Relaxed structures from a DFT study of S substituting for Cu at the coincidence interface of Al-terminated θ-CuAl2(001) with N-terminated WC-type TaN(0001)

They can include metastable forms and reference structures, such as a clean host or a free molecule. Learned potentials proposed many of the starting structures, and made any amorphous part.

A periodic cell (Al70Cu34N60STa45), relaxed in r2SCAN with the first 48 atoms held:
210
Lattice="6.0007 6.0007 0 -12.0015 6.0007 0 1.5852 -1.3009 23.6396" pbc="T T T"
Al -7.888 7.92 0.048
Al -6.101 5.564 0.121
Cu -2.649 1.955 0.207
Cu -4.348 3.861 0.344
Cu -5.014 10.534 0.313
Cu 1.982 3.506 0.373
Ta 2.414 3.296 19.545
Ta -8.792 6.501 19.523
Ta 0.441 1.294 19.583
Ta -2.379 2.1 19.61
Ta -5.167 2.895 19.628
Ta -8.007 3.704 19.608
Ta -0.363 4.107 19.622
Ta 4.445 5.267 19.611
Ta -6.003 5.741 19.588
Ta 1.62 6.073 19.624
Ta -3.972 7.672 19.572
Ta -6.811 8.509 19.629
Ta -4.737 10.483 19.587
Ta -3.17 4.881 19.679
Ta -1.151 6.881 19.659
N 3.539 2.09 20.931
N -4.884 4.519 20.934
N -5.588 7.357 20.91
N 1.65 0.088 20.95
N -1.157 0.886 21.026
N -3.944 1.644 20.988
N 0.851 2.896 20.973
N -1.916 3.66 20.967
N 5.71 4.121 21.015
N 2.834 4.846 21.013
N -7.643 5.353 20.952
N 0.045 5.705 20.963
N -2.757 6.54 20.968
N -3.585 9.213 20.992
N -0.752 8.518 21.182
Al 0.135 -0.305 21.998
Al -0.708 2.571 22.012
Al -6.489 4.3 21.966
Al 3.184 6.413 22.008
Al -2.411 8.03 22.04
Al -5.239 8.851 21.987
Al 2.431 3.262 22.124
Cu -4.394 6.072 22.137
Al -8.789 6.513 22.086
Al 0.871 7.958 22.419
Cu -2.256 4.601 22.759
Al 0.235 5.35 22.809
Cu -0.26 2.569 0.223
Cu -1.965 4.665 0.646
Cu 0.577 7.698 0.6
Cu 4.333 4.384 0.69
Cu -8.514 5.12 0.704
Cu -5.392 7.987 0.726
Al -10.357 6.807 1.014
Al 2.276 5.907 1.378
Al -3.92 6.037 1.689
Al -3.268 8.9 1.675
Al -1.077 0.685 1.766
Al -1.298 6.887 2.009
Al 0.143 4.212 2.114
Al -5.995 3.776 2.204
Al -3.138 2.694 2.323
Al -7.193 6.704 2.296
Al -8.914 8.711 2.408
Al -5.99 9.864 2.414
Cu 0.795 1.875 3.034
Cu -8.13 4.599 3.141
Cu -2.158 4.805 3.081
Cu 0.805 7.557 3.128
Cu 3.89 4.834 3.185
Cu -5.123 7.685 3.163
Al -1.196 2.686 4.324
Al -9.255 6.686 4.269
Al -3.161 6.761 4.327
Al -4.317 3.762 4.432
Al 5.902 5.747 4.398
Al 2.859 6.724 4.399
Al -1.251 8.626 4.422
Al -4.176 9.765 4.393
Al -6.125 5.646 4.493
Al -0.117 5.623 4.471
Al 1.783 3.802 4.553
Al -7.293 8.633 4.55
Cu -2.226 4.709 5.464
Cu -5.178 7.768 5.55
Cu 0.82 1.714 5.582
Cu -8.226 4.753 5.555
Cu 0.79 7.648 5.617
Cu 3.869 4.741 5.658
Al -3.113 2.663 6.526
Al -1.342 6.761 6.569
Al -1.177 0.769 6.726
Al -6.27 3.755 6.726
Al -4.259 5.733 6.67
Al -10.22 5.786 6.731
Al -0.136 3.643 6.76
Al -7.232 6.813 6.779
Al -3.211 8.745 6.774
Al -6.203 9.753 6.803
Al 2.804 2.715 6.879
Al 1.906 5.528 6.882
Cu -2.082 4.666 7.832
Cu -8.305 4.722 8.026
Cu -5.132 7.735 8.011
Al 0.852 7.619 8.143
Cu -4.459 3.874 8.364
Al 0.503 1.469 8.889
Al -2.314 1.952 8.939
Al 4.262 5.112 8.873
Al -6.152 5.692 9.042
Al -8.836 6.868 9.034
Al -4.86 10.483 8.957
Cu -6.757 3.186 9.227
Al -1.44 6.703 9.182
Cu -7.02 8.697 9.169
Cu 2.381 3.298 9.272
Cu -0.164 3.955 9.26
Cu 1.897 5.869 9.343
Cu -3.233 8.674 9.279
S -3.17 4.965 9.788
Al 4.014 3.69 11.238
Al -9.177 4.911 11.166
Al 6.002 5.731 11.179
Al -7.166 6.93 11.224
Al 0.51 7.248 11.195
Al -5.141 8.902 11.151
Al 2.007 1.727 11.273
Al -0.834 2.556 11.259
Al -6.292 4.112 11.347
Al 1.239 4.483 11.258
Al -4.403 6.092 11.324
Al 3.166 6.559 11.301
Al -2.297 8.071 11.334
Al -1.501 5.194 11.36
N -1.174 0.902 12.301
N -7.588 5.3 12.296
N -10.376 6.096 12.306
N -5.561 7.338 12.299
N -8.364 8.092 12.336
N -3.556 9.314 12.344
N -6.361 10.106 12.294
N 0.837 2.885 12.359
N -1.89 3.695 12.443
N -4.822 4.574 12.416
N 2.851 4.878 12.355
N 0.057 5.692 12.393
N -2.766 6.497 12.351
N 2.004 7.641 12.4
N -0.74 8.475 12.364
Ta 0.424 1.295 13.799
Ta -2.385 2.114 13.782
Ta -5.149 2.899 13.781
Ta 2.439 3.293 13.812
Ta -7.969 3.703 13.808
Ta -0.352 4.09 13.845
Ta -3.171 4.882 13.786
Ta 4.433 5.303 13.796
Ta -5.98 5.715 13.811
Ta 1.636 6.09 13.829
Ta -8.774 6.497 13.787
Ta -1.162 6.896 13.834
Ta -3.966 7.71 13.808
Ta -6.765 8.511 13.789
Ta -4.77 10.504 13.782
N 1.625 0.096 15.224
N -1.178 0.901 15.237
N -3.974 1.703 15.246
N 3.634 2.099 15.227
N 0.831 2.89 15.248
N 5.632 4.103 15.228
N -4.774 4.504 15.239
N 2.838 4.899 15.246
N -7.578 5.298 15.237
N -5.571 7.312 15.238
N -0.765 8.503 15.249
N -3.57 9.305 15.235
N -1.975 3.7 15.252
N 0.026 5.706 15.273
N -2.773 6.496 15.25
Ta 0.425 1.293 16.689
Ta -2.372 2.097 16.705
Ta -5.17 2.898 16.712
Ta 2.431 3.297 16.688
Ta -7.965 3.691 16.701
Ta -0.373 4.097 16.719
Ta -3.171 4.895 16.72
Ta 4.434 5.298 16.698
Ta -5.969 5.697 16.698
Ta 1.631 6.099 16.716
Ta -8.772 6.493 16.673
Ta -1.168 6.897 16.726
Ta -3.966 7.691 16.697
Ta -6.768 8.499 16.692
Ta -4.77 10.493 16.687
N 1.616 0.096 18.101
N -1.175 0.893 18.125
N -3.977 1.702 18.147
N 3.625 2.102 18.099
N 0.822 2.892 18.113
N 5.63 4.097 18.128
N 2.837 4.901 18.125
N -7.579 5.297 18.112
N -5.589 7.311 18.114
N -0.771 8.502 18.15
N -3.57 9.293 18.117
N -1.982 3.699 18.154
N -4.776 4.5 18.152
N 0.026 5.703 18.152
N -2.764 6.48 18.153

A periodic cell (Al70Cu35N60Ta45), relaxed in r2SCAN with the first 48 atoms held:
210
Lattice="6.0007 6.0007 0 -12.0015 6.0007 0 1.5852 -1.3009 23.6396" pbc="T T T"
Al -7.888 7.92 0.048
Al -6.101 5.564 0.121
Cu -2.649 1.955 0.207
Cu -4.348 3.861 0.344
Cu -5.014 10.534 0.313
Cu 1.982 3.506 0.373
Ta 2.414 3.296 19.545
Ta -8.792 6.501 19.523
Ta 0.441 1.294 19.583
Ta -2.379 2.1 19.61
Ta -5.167 2.895 19.628
Ta -8.007 3.704 19.608
Ta -0.363 4.107 19.622
Ta 4.445 5.267 19.611
Ta -6.003 5.741 19.588
Ta 1.62 6.073 19.624
Ta -3.972 7.672 19.572
Ta -6.811 8.509 19.629
Ta -4.737 10.483 19.587
Ta -3.17 4.881 19.679
Ta -1.151 6.881 19.659
N 3.539 2.09 20.931
N -4.884 4.519 20.934
N -5.588 7.357 20.91
N 1.65 0.088 20.95
N -1.157 0.886 21.026
N -3.944 1.644 20.988
N 0.851 2.896 20.973
N -1.916 3.66 20.967
N 5.71 4.121 21.015
N 2.834 4.846 21.013
N -7.643 5.353 20.952
N 0.045 5.705 20.963
N -2.757 6.54 20.968
N -3.585 9.213 20.992
N -0.752 8.518 21.182
Al 0.135 -0.305 21.998
Al -0.708 2.571 22.012
Al -6.489 4.3 21.966
Al 3.184 6.413 22.008
Al -2.411 8.03 22.04
Al -5.239 8.851 21.987
Al 2.431 3.262 22.124
Cu -4.394 6.072 22.137
Al -8.789 6.513 22.086
Al 0.871 7.958 22.419
Cu -2.256 4.601 22.759
Al 0.235 5.35 22.809
Cu -0.271 2.601 0.231
Cu 0.584 7.704 0.601
Cu 4.34 4.404 0.696
Cu -1.969 4.695 0.66
Cu -8.519 5.182 0.706
Cu -5.388 7.996 0.736
Al -10.372 6.832 1.027
Al 2.293 5.926 1.403
Al -3.912 6.058 1.701
Al -3.267 8.955 1.665
Al -1.074 0.73 1.795
Al -1.293 6.971 2.033
Al 0.156 4.272 2.119
Al -5.958 3.829 2.229
Al -3.085 2.768 2.32
Al -7.161 6.761 2.305
Al -8.892 8.766 2.412
Al -5.971 9.915 2.425
Cu 0.815 1.938 3.048
Cu -8.105 4.657 3.125
Cu -2.118 4.883 3.113
Cu 0.846 7.637 3.135
Cu 3.918 4.884 3.203
Cu -5.084 7.737 3.18
Al -9.235 6.758 4.273
Al -1.158 2.776 4.352
Al -4.244 3.874 4.436
Al 5.92 5.818 4.426
Al -3.115 6.842 4.383
Al 2.906 6.806 4.392
Al -4.147 9.841 4.391
Al -6.078 5.724 4.513
Al -0.063 5.718 4.508
Al -1.186 8.724 4.456
Al 1.811 3.872 4.564
Al -7.268 8.7 4.561
Cu -8.184 4.842 5.532
Cu -2.156 4.816 5.503
Cu 0.834 1.797 5.611
Cu -5.143 7.832 5.567
Cu 0.861 7.771 5.629
Cu 3.89 4.825 5.686
Al -3.054 2.813 6.546
Al -1.294 6.873 6.627
Al -6.16 3.891 6.746
Al -10.185 5.858 6.733
Al -3.164 8.853 6.739
Al -1.187 0.873 6.764
Al -0.141 3.729 6.821
Al 1.895 5.633 6.843
Al -4.144 5.826 6.789
Al -7.184 6.891 6.794
Al -6.175 9.838 6.79
Al 2.829 2.788 6.893
Cu -8.217 4.815 7.988
Cu -2.114 4.766 7.955
Cu -5.094 7.901 8.015
Al 1.014 7.807 8.128
Cu -4.317 4.046 8.7
Al 0.493 1.483 8.912
Al 4.175 5.194 8.878
Al -2.285 2.249 8.992
Al -8.832 6.902 9.033
Al -4.88 10.554 8.953
Al -6.075 5.788 9.072
Cu -6.692 3.216 9.186
Cu -3.52 6.414 9.208
Al -0.983 6.553 9.204
Cu -7.041 8.747 9.15
Cu -3.135 8.866 9.239
Cu 2.353 3.316 9.284
Cu -0.247 3.957 9.327
Cu 1.732 5.873 9.322
Al -5.163 8.893 11.143
Al 4 3.694 11.233
Al -9.178 4.879 11.159
Al 5.985 5.734 11.18
Al -7.187 6.91 11.231
Al -2.267 7.976 11.236
Al 2.002 1.709 11.271
Al -0.827 2.541 11.295
Al -6.303 4.086 11.332
Al 1.233 4.474 11.271
Al -1.545 5.182 11.311
Al -4.378 6.011 11.341
Al 3.168 6.554 11.253
Al 0.522 7.249 11.275
N -1.182 0.893 12.311
N -7.596 5.276 12.29
N -10.381 6.082 12.304
N -5.562 7.313 12.279
N -8.369 8.082 12.33
N -0.749 8.456 12.349
N -3.562 9.276 12.307
N -6.369 10.096 12.287
N 0.834 2.873 12.364
N -1.916 3.693 12.421
N -4.827 4.535 12.414
N 2.844 4.876 12.351
N 0.043 5.669 12.394
N -2.747 6.459 12.356
N 2.016 7.626 12.405
Ta 0.421 1.283 13.801
Ta -2.391 2.101 13.781
Ta -5.154 2.884 13.785
Ta 2.436 3.281 13.811
Ta -0.361 4.081 13.84
Ta -3.174 4.866 13.793
Ta 4.429 5.292 13.794
Ta -5.985 5.698 13.803
Ta 1.634 6.075 13.83
Ta -8.779 6.481 13.783
Ta -1.164 6.878 13.832
Ta -3.968 7.691 13.79
Ta -6.767 8.495 13.781
Ta -1.977 9.681 13.789
Ta -4.775 10.488 13.771
N 1.622 0.083 15.219
N -1.18 0.891 15.236
N -3.977 1.692 15.247
N 3.632 2.087 15.221
N 0.828 2.881 15.246
N 5.63 4.091 15.222
N -4.779 4.492 15.238
N 2.837 4.888 15.245
N -7.582 5.283 15.227
N -2.776 6.484 15.248
N -5.573 7.299 15.228
N -0.77 8.491 15.245
N -3.574 9.289 15.223
N -1.98 3.69 15.251
N 0.023 5.694 15.271
Ta 0.423 1.285 16.688
Ta -2.374 2.089 16.706
Ta -5.174 2.89 16.712
Ta 2.43 3.289 16.686
Ta -7.968 3.682 16.695
Ta -0.375 4.089 16.718
Ta -3.174 4.888 16.72
Ta 4.433 5.29 16.697
Ta -5.972 5.689 16.694
Ta 1.629 6.092 16.716
Ta -8.773 6.485 16.669
Ta -1.171 6.889 16.725
Ta -3.969 7.683 16.692
Ta -6.77 8.491 16.688
Ta -4.771 10.485 16.683
N 1.616 0.091 18.099
N -1.176 0.889 18.123
N -3.978 1.698 18.146
N 3.625 2.098 18.096
N 0.821 2.888 18.112
N 5.629 4.092 18.125
N 2.836 4.896 18.124
N -7.58 5.292 18.109
N -5.589 7.306 18.11
N -0.773 8.498 18.148
N -3.571 9.289 18.114
N -1.983 3.695 18.153
N -4.778 4.496 18.151
N 0.024 5.699 18.151
N -2.766 6.477 18.152

A periodic cell (Al70Cu34N60STa45), relaxed in r2SCAN with the first 48 atoms held:
210
Lattice="6.0007 6.0007 0 -12.0015 6.0007 0 1.5852 -1.3009 23.6396" pbc="T T T"
Al -7.888 7.92 0.048
Al -6.101 5.564 0.121
Cu -2.649 1.955 0.207
Cu -4.348 3.861 0.344
Cu -5.014 10.534 0.313
Cu 1.982 3.506 0.373
Ta 2.414 3.296 19.545
Ta -8.792 6.501 19.523
Ta 0.441 1.294 19.583
Ta -2.379 2.1 19.61
Ta -5.167 2.895 19.628
Ta -8.007 3.704 19.608
Ta -0.363 4.107 19.622
Ta 4.445 5.267 19.611
Ta -6.003 5.741 19.588
Ta 1.62 6.073 19.624
Ta -3.972 7.672 19.572
Ta -6.811 8.509 19.629
Ta -4.737 10.483 19.587
Ta -3.17 4.881 19.679
Ta -1.151 6.881 19.659
N 3.539 2.09 20.931
N -4.884 4.519 20.934
N -5.588 7.357 20.91
N 1.65 0.088 20.95
N -1.157 0.886 21.026
N -3.944 1.644 20.988
N 0.851 2.896 20.973
N -1.916 3.66 20.967
N 5.71 4.121 21.015
N 2.834 4.846 21.013
N -7.643 5.353 20.952
N 0.045 5.705 20.963
N -2.757 6.54 20.968
N -3.585 9.213 20.992
N -0.752 8.518 21.182
Al 0.135 -0.305 21.998
Al -0.708 2.571 22.012
Al -6.489 4.3 21.966
Al 3.184 6.413 22.008
Al -2.411 8.03 22.04
Al -5.239 8.851 21.987
Al 2.431 3.262 22.124
Cu -4.394 6.072 22.137
Al -8.789 6.513 22.086
Al 0.871 7.958 22.419
Cu -2.256 4.601 22.759
Al 0.235 5.35 22.809
Cu -0.262 2.566 0.214
Cu 0.576 7.702 0.593
Cu 4.334 4.405 0.689
Cu -1.97 4.681 0.664
Cu -8.524 5.157 0.694
Cu -5.39 7.978 0.736
Al -10.377 6.819 1.024
Al 2.27 5.911 1.45
Al -3.914 6.04 1.703
Al -3.274 8.926 1.662
Al -1.093 0.711 1.813
Al -1.291 6.924 2.03
Al 0.124 4.204 2.102
Al -5.985 3.798 2.215
Al -3.111 2.741 2.318
Al -7.174 6.723 2.301
Al -8.906 8.725 2.403
Al -5.99 9.87 2.417
Cu 0.797 1.877 3.063
Cu -8.131 4.617 3.119
Cu -2.148 4.839 3.121
Cu 0.83 7.613 3.128
Cu 3.903 4.834 3.204
Cu -5.095 7.686 3.18
Al -9.239 6.717 4.279
Al 2.908 6.772 4.346
Al -1.18 2.722 4.356
Al -0.146 5.695 4.444
Al -3.106 6.8 4.397
Al -4.177 9.793 4.39
Al -4.271 3.786 4.451
Al 1.765 3.793 4.484
Al -6.115 5.647 4.489
Al 5.878 5.759 4.454
Al -1.197 8.66 4.461
Al -7.296 8.664 4.557
Cu -2.18 4.748 5.521
Cu -8.21 4.773 5.526
Cu 0.804 1.735 5.624
Cu -5.167 7.764 5.551
Cu 3.837 4.77 5.722
Cu 0.828 7.699 5.655
Al 1.677 5.524 6.541
Al -3.107 2.732 6.599
Al -4.237 5.671 6.663
Al -10.2 5.798 6.714
Al -3.162 8.752 6.714
Al -1.233 0.821 6.8
Al -0.206 3.638 6.828
Al -6.222 3.801 6.753
Al -1.236 6.719 6.788
Al -7.227 6.827 6.77
Al -6.184 9.764 6.795
Al 2.751 2.759 6.901
Cu -8.255 4.737 7.979
Cu -2.112 4.723 7.998
Cu -5.111 7.772 7.971
Al 0.913 7.649 8.192
Cu -4.345 3.926 8.612
Al 0.547 1.489 8.9
Al -2.178 2.362 9.01
Al 4.411 5.192 8.959
Al -8.807 6.83 9.037
Al -4.831 10.5 8.951
Al -6.139 5.698 9.089
Al -3.475 6.375 9.114
Cu -6.663 3.181 9.24
Cu -6.999 8.709 9.176
Cu -3.137 8.8 9.221
Cu 2.437 3.208 9.319
Cu -0.21 3.943 9.332
Cu -1.084 6.691 9.317
S 1.874 5.918 9.495
Al 4.02 3.691 11.243
Al -9.173 4.878 11.174
Al -1.515 5.207 11.241
Al 6.002 5.749 11.186
Al -7.174 6.921 11.23
Al -5.17 8.903 11.162
Al 2.014 1.702 11.278
Al -0.806 2.549 11.294
Al 1.233 4.397 11.29
Al 3.27 6.618 11.273
Al 0.432 7.334 11.278
Al -2.281 8.001 11.254
Al -6.314 4.122 11.355
Al -4.391 6.021 11.397
N -1.15 0.91 12.349
N 2.847 4.903 12.301
N -7.597 5.288 12.313
N 0.069 5.684 12.339
N -10.376 6.087 12.316
N -5.563 7.321 12.302
N 2.013 7.628 12.343
N -8.364 8.087 12.343
N -3.563 9.287 12.323
N -6.363 10.11 12.299
N 0.843 2.862 12.393
N -1.902 3.718 12.402
N -4.827 4.538 12.431
N -2.747 6.478 12.365
N -0.763 8.483 12.37
Ta 0.429 1.291 13.818
Ta -2.386 2.118 13.773
Ta -5.149 2.894 13.785
Ta 2.443 3.292 13.811
Ta -0.355 4.096 13.829
Ta -3.164 4.876 13.789
Ta 4.433 5.303 13.796
Ta -5.984 5.705 13.821
Ta 1.64 6.089 13.803
Ta -8.774 6.489 13.793
Ta -1.16 6.886 13.829
Ta -3.965 7.7 13.804
Ta -6.763 8.503 13.791
Ta -1.976 9.69 13.806
Ta -4.772 10.496 13.782
N 1.626 0.09 15.229
N -1.178 0.9 15.238
N -3.971 1.698 15.234
N 3.634 2.096 15.226
N 0.831 2.892 15.247
N -1.973 3.699 15.243
N 5.63 4.099 15.227
N -4.773 4.497 15.24
N 2.837 4.9 15.238
N -7.58 5.29 15.238
N -2.771 6.49 15.249
N -5.57 7.306 15.238
N -0.767 8.496 15.248
N -3.572 9.296 15.233
N 0.031 5.703 15.261
Ta 0.425 1.292 16.692
Ta -2.372 2.095 16.702
Ta -5.17 2.894 16.711
Ta 2.431 3.297 16.687
Ta -7.965 3.686 16.701
Ta -0.372 4.096 16.714
Ta -3.17 4.891 16.72
Ta 4.433 5.296 16.697
Ta -5.969 5.693 16.7
Ta 1.632 6.098 16.709
Ta -8.772 6.49 16.675
Ta -1.167 6.893 16.724
Ta -3.966 7.686 16.697
Ta -6.769 8.497 16.693
Ta -4.77 10.489 16.688
N 1.616 0.094 18.101
N -1.176 0.892 18.124
N -3.976 1.7 18.144
N 3.625 2.102 18.098
N 0.822 2.892 18.112
N 5.629 4.096 18.127
N 2.837 4.9 18.123
N -7.579 5.294 18.112
N 0.027 5.701 18.148
N -5.589 7.309 18.113
N -0.771 8.499 18.148
N -3.57 9.291 18.117
N -1.981 3.698 18.151
N -4.776 4.497 18.151
N -2.763 6.479 18.152

A periodic cell (Al70Cu34N60STa45), relaxed in r2SCAN with the first 48 atoms held:
210
Lattice="6.0007 6.0007 0 -12.0015 6.0007 0 1.5852 -1.3009 23.6396" pbc="T T T"
Al -7.888 7.92 0.048
Al -6.101 5.564 0.121
Cu -2.649 1.955 0.207
Cu -4.348 3.861 0.344
Cu -5.014 10.534 0.313
Cu 1.982 3.506 0.373
Ta 2.414 3.296 19.545
Ta -8.792 6.501 19.523
Ta 0.441 1.294 19.583
Ta -2.379 2.1 19.61
Ta -5.167 2.895 19.628
Ta -8.007 3.704 19.608
Ta -0.363 4.107 19.622
Ta 4.445 5.267 19.611
Ta -6.003 5.741 19.588
Ta 1.62 6.073 19.624
Ta -3.972 7.672 19.572
Ta -6.811 8.509 19.629
Ta -4.737 10.483 19.587
Ta -3.17 4.881 19.679
Ta -1.151 6.881 19.659
N 3.539 2.09 20.931
N -4.884 4.519 20.934
N -5.588 7.357 20.91
N 1.65 0.088 20.95
N -1.157 0.886 21.026
N -3.944 1.644 20.988
N 0.851 2.896 20.973
N -1.916 3.66 20.967
N 5.71 4.121 21.015
N 2.834 4.846 21.013
N -7.643 5.353 20.952
N 0.045 5.705 20.963
N -2.757 6.54 20.968
N -3.585 9.213 20.992
N -0.752 8.518 21.182
Al 0.135 -0.305 21.998
Al -0.708 2.571 22.012
Al -6.489 4.3 21.966
Al 3.184 6.413 22.008
Al -2.411 8.03 22.04
Al -5.239 8.851 21.987
Al 2.431 3.262 22.124
Cu -4.394 6.072 22.137
Al -8.789 6.513 22.086
Al 0.871 7.958 22.419
Cu -2.256 4.601 22.759
Al 0.235 5.35 22.809
Cu -0.276 2.602 0.216
Cu 0.605 7.691 0.596
Cu 4.348 4.403 0.699
Cu -1.935 4.679 0.663
Cu -8.521 5.188 0.692
Cu -5.36 7.98 0.711
Al -10.373 6.835 1.018
Al 2.315 5.909 1.403
Al -3.237 8.939 1.638
Al -3.869 6.02 1.691
Al -1.056 0.72 1.811
Al -1.25 6.955 2.042
Al 0.206 4.218 2.15
Al -5.893 3.792 2.232
Al -3.026 2.772 2.316
Al -7.158 6.752 2.298
Al -8.892 8.746 2.409
Al -5.951 9.865 2.409
Cu 0.853 1.878 3.085
Cu -8.047 4.614 3.097
Cu -2.038 4.863 3.125
Cu 0.92 7.574 3.111
Cu -5.042 7.686 3.127
Cu 3.96 4.848 3.211
Al -9.178 6.704 4.293
Al -3.041 6.819 4.348
Al -4.091 9.792 4.327
Al -1.094 2.746 4.375
Al -4.162 3.834 4.426
Al 5.991 5.756 4.438
Al 2.98 6.774 4.393
Al -1.11 8.649 4.43
Al -6.035 5.66 4.453
Al -0.008 5.703 4.537
Al -7.237 8.663 4.534
Al 1.854 3.82 4.587
Cu -8.122 4.755 5.506
Cu -2.071 4.807 5.52
Cu -5.1 7.773 5.486
Cu 0.902 1.727 5.639
Cu 0.95 7.712 5.613
Cu 3.963 4.773 5.691
Al -2.992 2.801 6.551
Al -3.085 8.733 6.634
Al -6.008 3.809 6.651
Al -4.097 5.754 6.663
Al -7.121 6.887 6.734
Al -1.139 0.839 6.756
Al -0.057 3.677 6.84
Al 1.976 5.577 6.831
Al -10.125 5.768 6.779
Al -1.162 6.845 6.803
Al -6.076 9.769 6.755
Al 2.885 2.743 6.891
Cu -7.998 4.848 7.851
Cu -5.007 7.835 7.908
Cu -1.995 4.77 7.971
Al 1.126 7.705 8.151
Cu -4.162 4.06 8.656
Al 0.535 1.457 8.909
Al 4.226 5.142 8.853
Al -2.2 2.249 8.977
Al -8.769 6.903 9.018
Al -4.951 10.433 9.007
Cu -6.35 3.243 9.101
Al -5.957 5.86 9.061
Al -3.263 6.578 9.07
Cu -6.885 8.682 9.219
Cu 2.396 3.278 9.283
Cu -0.185 3.926 9.332
Cu 1.817 5.774 9.311
Cu -0.804 6.58 9.309
S -2.451 9.611 9.658
Al 3.989 3.686 11.236
Al -1.509 5.188 11.243
Al 5.981 5.742 11.177
Al -7.185 6.909 11.236
Al 0.511 7.266 11.237
Al -2.288 7.906 11.224
Al -5.245 8.923 11.248
Al 2.005 1.716 11.263
Al -0.817 2.543 11.302
Al -6.3 4.129 11.328
Al 1.24 4.475 11.28
Al -9.245 4.968 11.296
Al -4.389 6.04 11.343
Al 3.166 6.556 11.251
N 1.594 0.105 12.345
N -1.187 0.896 12.31
N 5.606 4.115 12.326
N -7.598 5.294 12.316
N -5.583 7.311 12.323
N -8.378 8.083 12.349
N -0.777 8.484 12.295
N -3.603 9.273 12.299
N 0.836 2.875 12.37
N -1.914 3.708 12.402
N -4.832 4.553 12.418
N 2.842 4.877 12.356
N 0.041 5.678 12.384
N -2.755 6.447 12.37
N 2.006 7.633 12.385
Ta 0.412 1.292 13.811
Ta -2.4 2.109 13.771
Ta -5.165 2.892 13.77
Ta 2.428 3.287 13.818
Ta -0.369 4.091 13.832
Ta -3.177 4.868 13.787
Ta 4.418 5.3 13.802
Ta -5.994 5.702 13.819
Ta 1.626 6.085 13.823
Ta -8.786 6.492 13.807
Ta -1.17 6.885 13.818
Ta -3.978 7.694 13.8
Ta -6.783 8.498 13.805
Ta -1.99 9.684 13.783
Ta -4.792 10.492 13.798
N 1.613 0.09 15.234
N -1.19 0.899 15.24
N -3.984 1.699 15.238
N 3.622 2.093 15.236
N -1.985 3.695 15.246
N 5.618 4.097 15.237
N -4.783 4.493 15.237
N 2.827 4.896 15.248
N -7.59 5.285 15.234
N -2.779 6.486 15.246
N -5.58 7.302 15.241
N -0.778 8.497 15.236
N -3.582 9.292 15.227
N 0.819 2.889 15.25
N 0.017 5.701 15.265
Ta 0.417 1.291 16.692
Ta -2.38 2.094 16.703
Ta -5.178 2.893 16.707
Ta 2.423 3.295 16.691
Ta -7.972 3.684 16.695
Ta -0.381 4.095 16.715
Ta -3.178 4.89 16.718
Ta 4.426 5.295 16.701
Ta -5.975 5.69 16.698
Ta 1.624 6.097 16.713
Ta -8.779 6.487 16.678
Ta -1.175 6.893 16.72
Ta -3.972 7.684 16.695
Ta -6.775 8.494 16.698
Ta -4.777 10.488 16.691
N 1.612 0.093 18.103
N -1.18 0.892 18.125
N -3.981 1.701 18.145
N 3.621 2.1 18.1
N 0.817 2.891 18.114
N 5.626 4.095 18.13
N 2.832 4.9 18.126
N -7.582 5.292 18.112
N 0.022 5.702 18.149
N -5.591 7.307 18.113
N -0.775 8.499 18.147
N -3.573 9.29 18.116
N -1.985 3.697 18.152
N -4.78 4.496 18.151
N -2.767 6.478 18.151
